Calculated properties

formula & symmetry & case & functional & remark & result \\
\hline
α-cristobalite SiO2(101) with 4.9 single silanols per nm² & - & reaction Al-O-H* + SiMe3(NMe2) → Al-O-SiMe3* + HNMe2 (next cycle's ligand exchange; following O-H* + AlMe3 → O-AlMe2* + CH4 and then O-AlMe2* + H2O → O-AlMe(OH)* + CH4 and then O-AlMe(OH)* + H2O → O-Al(OH)2* + CH4; the grafted Al is bonded to one O and one OH of the surface), 1.63 nm² cell & RPBE//r2SCAN+rVV10 & not checked against measurements; includes a rearrangement of the surface; the starting surface has a lower form & E(pre-reaction complex) − E(surface) − E(gas-phase reactant) -0.15 eV \\
C & Fd-3m & N on C's site next to a vacancy of C, charge 0, spin 1/2, about Cs symmetry, nucleus: C with 3 C at 1.49 to 1.51 Å, with the most spin, mean of 2 alike & HSE & may be spin-contaminated & ¹³C hyperfine tensor eigenvalue with the smallest absolute value 152 MHz; ¹³C hyperfine tensor eigenvalue with the second-largest absolute value 153 MHz; ¹³C hyperfine tensor eigenvalue with the largest absolute value 353 MHz; core polarisation term of the ¹³C isotropic HFCC -76.6 MHz \\
IrSi & Pnma, orthorhombic & Br_i diffusion, at the energy minimum Br displaces one Si atom and sits on its lattice site & PBEsol on rescaled r2SCAN geometries & not checked against measurements; the lowest interstitial has a host atom off its site, which may take a high barrier to reach; the small cell strains the interstitial, raising its energy; the small cell strains the saddle, raising its energy & migration energy for three-dimensional diffusion excluding zero-point energy 1.69 eV; ZPE-corrected 3D migration barrier (ZPE from r2SCAN) 1.69 eV \\
WBr5(a) + AlH2(a) → WBr4(a) + AlH2Br(a) on a W(110) surface & - & - & r2SCAN+rVV10//rev-vdW-DF2 & the same calculation in rev-vdW-DF2 missed its lab check; the path may rise further; a much lower path may exist; only an estimate, as no saddle converged; further bonds break past the saddle & activation barrier with respect to the separately adsorbed reactants 3.76 eV \\
amorphous Ga-Zn mixed oxide with a molar Ga-to-Zn ratio of 1:5 & - & O atom (bonded to 4 Zn; to 5 Zn without the defect; 3.24 Å from the defect) at an O vacancy (charge 0; the missing O was bonded to 1 Ga and 2 Zn; nearest metals Zn at 1.6 Å, Zn at 1.6 Å, Ga at 2.4 Å, Zn at 2.7 Å and Zn at 2.8 Å) & LAK on r2SCAN geometries & such values missed their lab check; a learned potential made the glass & C_Q (e²qQ/h) of ¹⁷O 3.92 MHz \\
O interstitial near the amorphous Al2O3/bixbyite In2O3(001) interface & - & at a depth of 0.4 Å in amorphous Al2O3 from interface 2, bonded to 2 Al + 1 In for q = +2 and to 4 Al for q = -2 & HSE & one site in one model; the defect moves or rebonds away from this site; its depth differs with its charge; this method missed its lab check & +1/0 ionization level above the VBM of bixbyite In2O3 1.06 eV; transition level below conduction band of bixbyite In2O3 (+1/0) 1.54 eV; (+1/0) charge transition level above the VBM of amorphous Al2O3 0.67 eV; EC − Et (+1/0, a-Al2O3) 4.77 eV; 0/-2 ionization level above the VBM of bixbyite In2O3 2.44 eV; transition level below conduction band of bixbyite In2O3 (0/-2) 0.16 eV \\
gaseous InMe2(tBu) & - & name: (tert-butyl)dimethylindium & G0W0@ωB97X-D3(BJ)//ωB97X-D3(BJ) & not checked against measurements & binding energy of occupied level 2 counted down from the HOMO, degenerate levels counted once 9.2 eV; binding energy of occupied level 3 counted down from the HOMO, degenerate levels counted once 11.6 eV; binding energy of occupied level 4 counted down from the HOMO, degenerate levels counted once 12.3 eV; binding energy of occupied level 5 counted down from the HOMO, degenerate levels counted once 13.0 eV; binding energy of occupied level 6 counted down from the HOMO, degenerate levels counted once 13.5 eV; binding energy of occupied level 7 counted down from the HOMO, degenerate levels counted once 13.7 eV \\
a-InGaZnO (In:Ga:Zn = 1:4:1) & - & Ga atom (bonded to 4 O; 3.41 Å from the defect) at interstitial H (charge +1; as a hydroxyl; nearest metals Ga at 2.3 Å, Ga at 2.6 Å, In at 2.7 Å, Zn at 3.0 Å and Ga at 3.2 Å) & r²SCAN & such values missed their lab check; a learned potential made the glass & ⁷¹Ga C_Q -14.8 MHz; quadrupolar asymmetry parameter ηQ 0.27 \\